Computed values

| Crystal | Case | Functional | Mean bond length from Ge to the ligand's alcohol O [Å] | Mean bond length from Ge to the ligand's carboxyl O [Å] | Mean bond length from Ge to hydroxide [Å] | Number of hydrogen bonds donated to the outer waters | Number of hydrogen bonds accepted from the outer waters |
|---|---|---|---|---|---|---|---|
| aqueous [Ge(C4H3O6)(OH)3]²⁻ | trigonal bipyramidal, singlet, ligand bound by 1 alcohol O and 1 carboxyl O, protonated at alcohol O; ligand, in any protonation state: L-tartrate | B3LYP-D4/C-PCM with 12 explicit outer waters | 1.816 | 2.027 | 1.820 | 3 | 11 |